- H-terminated Si$_{0.5}$Ge$_{0.5}$(100)-(2×1) (one H per dimer atom) after addition of 0.8 HF per nm², recoil ejection of SiHF from the surface, kick along the outward normal to the group SiHF as a whole, which has 2 Si-Si bonds to the surface and whose Si lies 1.47 Å below the highest atom, 1.22 nm² cell at 0 K: PBEsol on r2SCAN geometries (remark: not checked against measurements) E$_{removal}$ (neutral SiHF to infinite separation, unrelaxed) 4.44 eV
- orthorhombic Pca2_1 HfO$_{2}$:Y (6.25% of cation sites) with compensating vacancies on 1.56% and additional uncompensated vacancies on 1.56% of the O sites, stress-free, one quasi-random Hf30Y2O62 cell, lowest unconstrained path found for polarization reversal in 32 formula units: r2SCAN+rVV10 volume per cation site at the transition state 33.09 Å³, theoretical E$_{g}$ (at the transition state) 1.64 eV
- α-quartz SiO$_{2}$ (space group P3$_{2}$21), C–N complex (CSi–NO), charge 0, spin 1/2, about C1 symmetry, nucleus: N with 1 C at 1.43 Å and 1 Si at 1.74 Å, part of the defect and with the most spin: r2SCAN on HSE06 geometries ¹⁴N NQCC -5.63 MHz, Voronoi atomic spin population ρ 0.846 electrons
- amorphous InGaZnO4, O atom (bonded to 2 In and 2 Zn; 3.42 Å from the defect) at an O vacancy (charge 0; the missing O was bonded to 2 In and 1 Ga; nearest metals Ga at 1.7 Å, In at 1.9 Å, In at 2.7 Å, In at 3.5 Å and In at 3.6 Å): r2SCAN meta-GGA (remark: not checked against measurements; a learned potential made the glass; with the core hole its sign may differ) initial-state chemical shift of the O 1s binding energy from its mean in the defect-free film 0.50 eV, initial-state O 1s core-level shift (CLS) from the same atom's binding energy in the pristine structure 0.10 eV
- amorphous oxide with a metal composition of In:Ga:Zn = 2:1:1, In atom (bonded to 5 O; to 6 O without the defect; 2.32 Å from the defect) at an O vacancy holding two H (charge +2; as one H on metal and a hydroxyl; the missing O was bonded to 3 In; nearest metals In at 1.9 Å, In at 2.1 Å, In at 2.3 Å, In at 3.1 Å and Ga at 3.3 Å): r2SCAN meta-GGA (remark: such values missed their lab check, which had only other elements; a learned potential made the glass) ¹¹⁵In quadrupole coupling C_Q (eQV_zz/h) 210 MHz, quadrupole asymmetry parameter η 0.67
- Si(100)-(2×1) with one Si–OH and one Si–H per dimer and all Si–OH sites along the same edge of the row, aniline adsorbed, 1.18 nm² cell: optB88-vdW//r2SCAN+rVV10 (remark: not checked against measurements) adsorption energy for molecular (undissociated) adsorption, negative if favorable -0.87 eV
- gaseous ZnEt(vinyl), name: ethyl(vinyl)zinc: ωB97X-D3(BJ) shortest centre–ligand Zn–C bond distance 1.934 Å, center-to-ligand d$_{max}$(Zn–C) 1.950 Å, bond angle ∠(C–Zn–C) 179 degrees
- clean Mo(110), surface Mo atom (bonded to 10 Mo, and to S of the adsorbate; 0.1 Å above the adsorbate-free surface's top heavy atom; one of 2 alike) beside intact adsorbed H2S, coverage 0.89 per nm²: PBEsol ΔSCF on r2SCAN+rVV10 geometries (remark: at best metastable, as a reacted form is lower) binding energy E$_{b}$ of the molybdenum 3d5/2 level with respect to the Fermi energy after calibration to one experimental line 227.71 eV, Mo 3d5/2 CLS relative to the substrate component -0.19 eV
- tantalum replacing one aluminum atom in the outermost layer of the (110) surface of NiAl terminated by aluminum and nickel: r2SCAN+rVV10 on rescaled rev-vdW-DF2 geometries (remark: the same calculation in rev-vdW-DF2 missed its lab check on pure metals) substitution energy of Ta for Al relative to bulk Ta and bulk Al 1.48 eV, ΔE$_{seg}$ (this site minus the equivalent site at 4.2 Å depth) 0.01 eV
- clean Ru(0001), C atom (bonded to 3 H and N; one of 8 alike) of intact adsorbed Hf(NMe2)4, coverage 0.99 per nm²: RPBE ΔSCF on r2SCAN+rVV10 geometries (remark: not checked against measurements) C 1s CLS (reference: C bonded to 3 H and N in gaseous Hf(NMe2)4, adsorbate-free surface WF added) -0.47 eV
- gaseous ZrCl2(OMe), name: dichloro(methoxo)zirconium: ωB97X-D3(BJ) Hirshfeld charge on Zr 0.62 e, Hirshfeld charge on each Cl atom -0.23 e, Hirshfeld charge of the OMe group -0.15 e, Zr Hirshfeld spin population 0.96, unpaired spin population on each chlorine from Hirshfeld analysis 0.01, Hirshfeld spin population on the methoxy ligand 0.01
- (OH + H)/AlN(10$\bar{1}$0) (one Al-OH bond per top Al, one N-H bond per top N), surface O atom (bonded to Al, and to Mo of the adsorbate; level with the adsorbate-free surface's top heavy atom) beside the adsorbed product of the step O-H* + MoO2Cl2 → O-MoO2Cl* + HCl, coverage 1.08 per nm²: HSE06 ΔSCF on r2SCAN+rVV10 geometries (remark: its lab check passed, but had no case like this; the surface is metastable, as it has a lower form; the product may have lower forms) binding energy E$_{b}$ of the oxygen 1s level with respect to the vacuum level of the surface without adsorbates (calibrated to one measured line) 535.87 eV
- first transition state in the aqueous cleavage of the Si-Si bond of Si(GeH3)(SiH3)(OH)-SiH3 (a cluster model of SiGe) by OH⁻, 3 further explicit waters, etchant at 1 mol/L, associative path; at this point: Si-O forms: ωB97M-V/SMD//B3LYP-D4 Wiberg bond order between the central Si and the leaving Si 0.95, IAO charge on the central Si atom 0.63 e, IAO partial charge of the leaving silicon atom 0.36 e, forming-bond Si–O Wiberg index 0.15
- CH$_{3}$NH$_{2}$ adsorbed on the Al/Co termination of CoAl(110): rev-vdW-DF2 ΔE$_{ZPE}$ upon adsorption 0.09 eV, sum of net atomic Bader charges over the adsorbate 0.08 e, work-function difference between the surface with and without the adsorbate, one adsorbate per 0.91 nm² -0.99 eV, highest-frequency harmonic mode of the adsorbate 3371 cm^-1
- anatase TiO2 with 2 Y for Ti and 2 Cl for O in 8 formula units, lowest arrangement found, stress-free, space group P-1, the ideal anatase cell's axes a ≤ b, single domain at 0 K and fixed strain: r2SCAN+rVV10 with PBEsol's Born charges and ε∞ (remark: this method missed its lab check; functionals give different forms of the anatase cell) mean static dielectric constant ε$_{0}$ 31.8, static dielectric tensor component ε$_{aa}$ 27.9, static ε$_{r}$ along b 47.6, total (ionic + electronic) dielectric constant in the c direction 19.9
- RhIn$_{3}$ (space group P4$_{2}$/mnm), r2SCAN structure: r2SCAN + Boltzmann transport with a constant mean free path (remark: this method missed its lab check; a component's sign depends on the scattering that is assumed; the bands' parts of the mean Hall coefficient nearly cancel, so unequal scattering could change even its sign) weak-field ordinary Hall coefficient at 295 K with the magnetic field along the a axis 4.68 ×10⁻¹⁰ m³/C, low-field ordinary Hall coeff. (295 K, B ∥ c, n-type negative) -19.5 ×10⁻¹⁰ m³/C, directional mean of the ordinary Hall coefficient for ω$_{cτ}$ ≪ 1 at 295 K (R$_{H}$ < 0 for electrons) -3.37 ×10⁻¹⁰ m³/C